Computed values

bare monoclinic HfO2(-111), Cl atom (in Cl3Zr; bonded to Zr) of the adsorbed product of the step ZrCl4 → ZrCl3* + Cl*, coverage 0.76 per nm²; HSE06 ΔSCF on r2SCAN+rVV10 geometries (remark: not checked against measurements; the product may have lower forms); Cl 2p3/2 binding energy minus that of Cl bonded to Zr in gaseous ZrCl4 -2.06 eV
gaseous SiF(OMe)3, name: fluorotrimethoxysilane; binary-encounter-Bethe (BEB) theory on G0W0 levels//ωB97X-D3(BJ) (remark: not checked against measurements); Maxwellian-averaged ionization rate coefficient at an electron temperature of 2 eV 1.8e-16 m³/s; Maxwellian-averaged ionization rate coefficient at an electron temperature of 3 eV 1.9e-15 m³/s; Maxwellian-averaged ionization rate coefficient at an electron temperature of 5 eV 1.6e-14 m³/s; Maxwellian-averaged ionization rate coefficient at an electron temperature of 10 eV 9.7e-14 m³/s
interstitial C near the interface of HfO2/SiO2 on Si(001) (model 2), 0.1 Å into the amorphous SiO2 from interface 3, the second interface of SiO2 with HfO2, bonded to 2 O + 1 Si at charge +2, bonded to 1 Hf + 1 O + 1 Si at charge -1; HSE06 (remark: one site in one model; a metastable level; includes a wider rearrangement of the stack; not converged with the cell's size; this method missed its lab check); configuration coordinate displacement ΔQ for the +2/+1 transition 4.7 amu^½ Å
α-quartz SiO2(10-10) with 7.6 vicinal silanols per nm², etch step (*O)2SiF2 + HF(g) + NH3(g) → (*O)SiF3 + *OH + NH3(g) (HF breaking the Si-O back bond, with NH3 as the proton's relay; once the site has reacted with 1 HF), 1.31 nm² cell; transition-state theory on rev-vdW-DF2//r2SCAN+rVV10 (remark: r2SCAN+rVV10 missed its lab check on barriers; a lower path may exist; a proton is already shared or passed in the adsorbed state; the products lie above the transition state); decadic logarithm of the barrier-crossing rate constant in s⁻¹ from the adsorbed state at 25 °C -4.5; decadic logarithm of the barrier-crossing rate constant in s⁻¹ from the adsorbed state at 250 °C 3.1; decadic logarithm of the barrier-crossing rate constant in s⁻¹ from the adsorbed state at 600 °C 7.2
amorphous Ga-Zn oxide (Ga:Zn = 1:2), O atom (bonded to 2 Ga and 2 Zn; 2.79 Å from the defect) at an O vacancy holding one H (charge -1; as H on metal; the missing O was bonded to 2 Ga and 1 Zn; nearest metals Zn at 1.8 Å, Ga at 1.9 Å, Ga at 2.1 Å, Zn at 2.7 Å and Ga at 3.4 Å); r2SCAN (remark: such values missed their lab check; a learned potential made the glass; metals trap two of the electrons, and in HSE06 such forms are almost never as stable as charge +1); nuclear quadrupole coupling constant C_Q of ¹⁷O 2.33 MHz; asymmetry ηQ of the quadrupole coupling tensor 0.42
added fluorine atom in amorphous Ru80P20, one cell, highest saddle on the easiest endless route, nearby Ru at 2.09, 2.16, 2.19, 2.24 Å, excluding ZPE; r2SCAN (remark: not checked against measurements; for H in metallic glasses such barriers are mostly above the measured ones; a learned potential made the glass); overall activation barrier per atom for permeation from F2 in the gas phase 0.85 eV; activation energy for diffusion Qd 2.04 eV
HF2⁻-mediated Sc–N bond scission in the ScN model cluster Sc(OH)2(H2O)-NHSc(OH)2(H2O) in water, microsolvated by 3 extra waters, 1 mol/L etchant, metal binds the entering ligand first; ωB97M-V/SMD//B3LYP-D4 (remark: this method missed its lab check; includes the metal's uptake of water; the metal may hold too few waters; forms with a further bridge, which can be much lower, were left out); relative Gibbs energy of the post-reaction complex (25 °C, separated reactants as zero) -203.3 kJ/mol
Si(100)-(2×1), with one F on each dimer atom, surface F atom (bonded to Si, and to Ta of the adsorbate; 0.1 Å above the adsorbate-free surface's top heavy atom) beside intact adsorbed TaCl5, coverage 0.85 per nm²; PBEsol ΔSCF on r2SCAN+rVV10 geometries (remark: its lab check passed, but had no case like this); binding energy Eb of the fluorine 1s level with respect to the vacuum level of the surface without adsorbates (calibrated to one measured line) 692.50 eV
the reaction Ni(acac)2(g) + Si2H6(g) → Ni(s) + 2 SiH3OC(CH3)(CHC(CH3)(O))(g), acac: acetylacetonate; ωB97M(2) with measured sublimation enthalpies (remark: the same calculation in ωB97M-V missed its lab check); ΔrH(298 K) -0.63 eV
near-interface N vacancy in Al2SiO5/GaN(0001), 0.8 Å deep in GaN, interface 2, N-face (000-1) GaN/Al2SiO5; r2SCAN (remark: one site in one model; a metastable level in HSE06; includes a wider rearrangement of the stack; the same calculation in HSE06 missed its lab check); +3/+2 trap level above the GaN valence band edge 0.19 eV; +2/+1 trap level above the GaN valence band edge 0.16 eV
tantalum nitride in P-6m2, Ga diffusing by the vacancy mechanism, substituting for N, as a complex with a vacant N site; RPBE on r2SCAN geometries (remark: the same calculation in r2SCAN missed its lab check; may not be converged with the cell's size); diffusion activation energy at constant vacancy concentration 2.98 eV
amorphous oxide of In and Zn in the atomic ratio 1:5, Zn atom (bonded to 4 O at 1.92 to 1.98 Å), melt-quench model no. 6, without defects; r2SCAN with semicore states (remark: such values missed their lab check; a learned potential made the glass); ⁶⁷Zn quadrupolar coupling constant C_Q -8.9 MHz